At the r2SCAN+D3(BJ) level, the (010) face of magnesium orthosilicate (space group Fddd) (7.0 Å thick film) shows a conduction band minimum below the vacuum level of 3.35 eV. At the HSE level, Ta substituting for Re in Ca3ReO6 (space group P21/c) (1 in 4) (remark: doubtful: the run may have ended in a false, metastable or unconverged electronic or spin state) shows a DOS near E<sub>F</sub> (about ±0.4 eV) of 0.060 states/eV per atom and a spin polarisation near the Fermi level of 99.48 %. According to rev-vdW-DF2, the (11-20) face of AlPt<sub>2</sub>Y (space group R-3m) (8.7 Å thick film) (remark: doubtful: it includes the strain energy of another functional's geometry) has a γ<sub>surf</sub> of 1.60 J/m^2. At the TM level, the point defect Zr<sub>Cd</sub> in SnCdCu<sub>2</sub>Te<sub>4</sub> (space group I-42m) (1 out of 4) (remark: doubtful: it includes the strain energy of another functional's geometry) shows a substitution energy of -0.14 eV. At the r2SCAN+D3(BJ) level, a neutral Zn vacancy (6-fold site) in CaZn2 (space group P63/mmc) (36-atom cell) shows a DOS near E<sub>F</sub> (about ±0.4 eV) of 0.442 states/eV per atom. At the PBEsol+DMFT level, Ir substituting for Mn in MnAl (space group Pm-3m) (1 in 16) shows a maximum long-time d-shell magnetic moment in the paramagnetic phase of 2.093 Bohr magnetons and a max. instantaneous d moment of 2.639 Bohr magnetons. According to r2SCAN+SOC, the (110) face of Cu<sub>7</sub>Ag<sub>3</sub> (space group P4mm) (3.9 Å thick film) (remark: doubtful: it includes the strain energy of another functional's geometry) has a γ<sub>surf</sub> of 1.38 J/m^2. At the r²SCAN level, the (100) face of HfScMg (space group P4/nmm) (9.5 Å thick film) shows a γ<sub>surf</sub> of 1.44 J/m^2. At the MEAM (force field) level, Fe<sub>4</sub>Mn<sub>3</sub> (space group I4/mmm) (remark: without LO-TO splitting) shows a maximum zone-center phonon frequency (no LO-TO splitting) of 260 cm-1. According to HSE, the (10-10) face of AlAuHf (space group P-62m) (5.8 Å thick film) has a vacuum work function of 3.83 eV. At the GGA-PBEsol level, ScSnTe (space group P4/nmm) shows a bulk modulus B of 68 GPa. At the SevenNet-0 (machine-learned potential) level, NbTaSc<sub>2</sub>O<sub>8</sub> (space group I-4) shows a cell volume per atom of 11.3 Å3/atom. At the r2SCAN+D4 level, Cd<sub>3</sub>SeTe<sub>2</sub> (space group Cc) shows a calculated largest eigenvalue gap in the neighborhood of the Fermi level of 1.045 eV and a calculated E<sub>gap</sub> (HOMO-LUMO) of 1.045 eV. According to GGA-PBEsol, the (11-20) surface of UCuGe (space group P-6m2) (4.1 Å film) has a γ<sub>surf</sub> of 1.67 J/m^2. At the r²SCAN level, the neutral point defect H<sub>i</sub> in Cu<sub>2</sub>MgCa<sub>2</sub> (space group P-3m1) (30 atoms/cell) shows a DOS near E<sub>F</sub> (about ±0.4 eV) of 0.602 states/eV per atom. At the HSE level, the (001) face of Ni<sub>5</sub>Pt<sub>6</sub>P (space group Immm) (17.2 Å thick film) (remark: doubtful: it includes the strain energy of another functional's geometry) shows a γ<sub>surf</sub> of 1.80 J/m^2. According to GGA-PBEsol, InAlB<sub>4</sub>SbAs<sub>5</sub> (space group Cm) (remark: doubtful: the cell and its end members may not have kept one structure) has a mixing energy relative to Al<sub>2</sub>B<sub>4</sub>SbAs<sub>5</sub> and In<sub>2</sub>B<sub>4</sub>SbAs<sub>5</sub> in the Cm structure of 32.13 meV atom⁻¹. At the GGA-PBEsol level, the (10-10) surface of CuAuO2 (space group P63/mmc) (7.7 Å film) shows a vacuum work function of 5.87 eV. At the r²SCAN level, the (100) face of Al<sub>6</sub>Ni<sub>3</sub>PtCo<sub>2</sub> (space group P2/m) (12.2 Å thick film) shows a DOS near E<sub>F</sub> (about ±0.2 eV) of 0.383 states/eV per atom, a spin polarisation near the Fermi level of -9.15 % and a highest spin moment of any atom of 1.314 Bohr magnetons. According to HSE, the (110) surface of Mn4FePtNi4 (space group P4/m) (4.7 Å film) has a calculated band-gap energy of 0.00 eV. According to r²SCAN, the (11-20) face of niobium gallium carbide (space group R-3m) (6.2 Å thick film) has a mean distance to the closest neighbouring atom of 2.275 Å, a film thickness measured between the outermost atomic centers of 4.684 Å and a minimum atomic pair distance r<sub>min</sub> of 2.089 Å. At the GGA-PBEsol level, the (110) surface of TiCu2Al (space group Fm-3m) (6.3 Å film) shows a DOS near E<sub>F</sub> (about ±0.2 eV) of 0.839 states/eV per atom. According to SevenNet-0 (machine-learned potential), the point defect Ca<sub>La</sub> (next to 12 La) in AuLa<sub>5</sub> (space group P4/mmm) (1 out of 20) has a substitution energy of 0.26 eV. According to r2SCAN+D3(BJ), a 2D sheet of Sn<sub>3</sub>GeSSe<sub>7</sub> (space group Cm) (2-layer stack) has a calculated E<sub>g</sub> (direct) of 0.787 eV. According to SevenNet-0 (machine-learned potential), Pb<sub>4</sub>O<sub>2</sub>SBr<sub>2</sub> (space group C2/m) has a bulk modulus B of 18 GPa. At the r2SCAN+D3(BJ)-ATM level, In substituting for Sr (10-fold site) in Sr3V2O8 (space group R-3m) (1 in 6) shows a substitution energy of 5.93 eV. At the BEEF-vdW level, the (11-20) surface of LaAlSi2 (space group P-3m1) (6.2 Å film) (remark: doubtful: it includes the strain energy of another functional's geometry) shows a γ<sub>surf</sub> of 0.98 J/m^2. According to HSEsol, the (100) surface of CsCNSe (space group Pnma) (4.0 Å film) has a conduction band minimum below the vacuum level of 1.46 eV. According to r2SCAN+D3(BJ), the point defect N<sub>O</sub> in CaOF (space group C2/m) (with 12.5% nitrogen) has a calculated E<sub>gap</sub> (HOMO-LUMO) of 1.269 eV. According to HSE12s, Ti2Co3NiAl10 (space group Amm2) has a DOS near E<sub>F</sub> (about ±0.4 eV) of 0.273 states/eV per atom and a mixing energy relative to TiNi<sub>2</sub>Al<sub>5</sub> and TiCo<sub>2</sub>Al<sub>5</sub> in the I4/mmm structure of 12.79 meV atom⁻¹. At the optB88-vdW level, a 2D sheet of ruthenium monosulfide (space group P4/nmm) (4-layer stack) shows a DOS near E<sub>F</sub> (about ±0.2 eV) of 0.307 states/eV per atom. According to r²SCAN, the neutral point defect Co<sub>Pt</sub> (next to 8 Ni and 4 Pt) in Ni<sub>2</sub>Pt<sub>2</sub>Co<sub>3</sub>Fe<sub>3</sub> (space group P4mm) (pure-element reservoirs, 40-atom supercell) has a defect formation energy of 0.31 eV.